| crystal | symmetry | case | functional | remark | result |
|---|---|---|---|---|---|
| Zr₃FeSi₃ | C2/m | Ni atom occupying a Si lattice site (Ni_Si) (next to 3 Fe), 1/18 substitution | DFT (PBEsol) | - | length of lattice vector a 9.856 Å; b lattice parameter 3.821 Å; unit cell dimension c 12.82 Å; change in average atomic volume -0.188 % |
| IrN2 | P21/c | (010) surface, 7.3 Å film | DFT (r2SCAN) | - | ⟨dNN⟩ 1.590 Å; separation of the film's two opposite outermost atomic planes 5.807 Å; shortest interatomic distance 1.333 Å |
| rock-salt HfN | Fm-3m | Li substituting for Hf, 25% Li | hybrid DFT (HSE06) | - | mean density of states in a window of roughly ±0.4 eV centred on EF 0.091 states/eV per atom |
| Cd₂Hg₄Zn₆Te₉Se₃ | Fmm2 | - | DFT (r2SCAN) | - | mh* (harmonic average over directions) 0.145 m_0; CdHg₂Zn₃Se₆–CdHg₂Zn₃Te₆ mixing energy (Pmm2 endmembers as reference) 3.347 meV atom⁻¹ |
| AsSeCl | - | neutral Cl monovacancy (V_Cl) in a sheet, 36-atom host supercell | DFT (PBEsol) | - | thickness d from the bottommost to the topmost atom 3.224 Å; average outward relaxation of the first-neighbor shell around the defect -0.062 Å; maximum host-atom displacement 0.207 Å |
| Nb₁₃Rh₃ | Amm2 | - | SOGGA | - | mean density of states in a window of roughly ±0.4 eV centred on EF 0.849 states/eV per atom |
| HfNbCSn | - | thin (101̄0)-oriented layer, ca. 8 Å thick, outermost tin exchanged for lead | DFT (LDA) | - | E_vac − EF 3.87 eV |
| (100)-oriented MoPtNi₂ surface | I4/mmm | 3.7 Å thick film | mBEEF | - | E_vac − EF 5.08 eV |
| Sn2Ge2SSe7 | P3m1 | neutral S-on-Se antisite (site 4 of 7), 36-atom cell, from the pure elements | HSE06+D3(BJ) | doubtful: it includes the strain energy of another functional's geometry | formation enthalpy -0.23 eV |
| ScAgSe2 | P-3m1 | (10-10) surface, 10.0 Å film | DFT (PBEsol) | - | ionization energy 5.23 eV |
| V₃Si₄Ge₂ | C2 | - | PET-MAD-S 1.6 (machine-learned potential) | - | G_VRH 136.6 GPa; Young's modulus (Voigt–Reuss–Hill average) 320.5 GPa; highest Γ-point phonon frequency of the simulation cell 422.1 cm^-1; VSi₂–VGe₂ mixing energy (P6222 endmembers as reference) 28.22 meV atom⁻¹; Poisson's ratio (Voigt–Reuss–Hill average) 0.173; speed of sound (longitudinal, polycrystalline) 7.708 km s⁻¹ |
| Tl2PdBr4 | P4/mmm | neutral Br vacancy, 28-atom cell | DSH | doubtful | calculated max. energy gap near EF 2.780 eV |
| YMoN₃ | C2/c | Ta atom occupying a Mo lattice site (Ta_Mo), 1/8 substitution | hybrid DFT (HSE06) | - | length of lattice vector a 11.03 Å; b lattice parameter 9.486 Å; unit cell dimension c 6.235 Å; average bond length at the dopant site (4 nearest neighbors) 1.923 Å; change in average atomic volume 0.981 % |
| Mg₆RhAg | I4/mmm | neutral Ag monovacancy (V_Ag), 72-atom host supercell | HISS | - | mean density of states in a window of roughly ±0.4 eV centred on EF 0.282 states/eV per atom |
| (001)-oriented W₄Mo₃ surface | C2/m | 10.4 Å thick film | EAM (force field) | - | surface energy 3.30 J/m2 |
| Ta₄Nb₂VC₇ | R3m | - | PET-MAD-S 1.6 (machine-learned potential) | - | heat of formation -0.69 eV per atom |
| Zr2NbCN2 | I4/mmm | (110) surface, 9.0 Å film | DFT (PBEsol) | - | mean density of states in a window of roughly ±0.2 eV centred on EF 0.390 states/eV per atom |
| CaPd2Au4 | I4/mmm | (101) surface, 8.4 Å film | rev-vdW-DF2 | doubtful: it includes the strain energy of another functional's geometry | surface energy 1.32 J/m2 |
| (110)-oriented Fe₄CoPt₂Ni surface | P4mm | 3.8 Å thick film | DFT (r2SCAN) | - | E_vac − EF 4.82 eV |
| Pd4Bi3 | I4/mmm | (101) surface, 10.4 Å film | hybrid DFT (HSE06) | - | mean density of states in a window of roughly ±0.2 eV centred on EF 0.358 states/eV per atom |
| SnPtS₂Se₂ | C2/m | 2D form, 1L | HSE06+D3 | - | calculated Eg^dir 2.247 eV |
| NiSn | - | (11-20) film, about 14 Å thick, with Sb for the outermost Sn | DFT (LDA) | - | calculated band-gap energy 0.00 eV |
| (110)-oriented ZrIrGa₂ surface | Cmcm | 7.7 Å thick film | hybrid DFT (HSE06) | doubtful: it includes the strain energy of another functional's geometry | surface energy 2.15 J/m2 |
| AgAl | Fmm2 | - | MS-B86bl | - | mean density of states in a window of roughly ±0.4 eV centred on EF 0.348 states/eV per atom |